We ran optB88-vdW//r²SCAN+rVV10 on the reaction Mo(MeCp)(CO)2(NO) → Mo(MeCp)(CO)(NO)* + CO (Mo(MeCp)(CO)2(NO) = dicarbonyl(methylcyclopentadienyl)(nitrosyl)molybdenum) at a full inhibitor layer of bis(dimethylamino)dimethylsilane (bound by SiMe2(NMe2)2 + H* → SiC4H12N* + C2H7N; 1.8 per nm²), less one molecule per cell, on amorphous Al2O3 with 7.2 OH per nm² (1.11 nm² cell) (remark: not checked against measurements; one patch of a glass that a learned potential made; the slab has a lower form) and found that its reaction energy from the separated reactants to the adsorbed products is -0.46 eV and its overall energy change of reaction from isolated reactants to isolated products is -0.31 eV.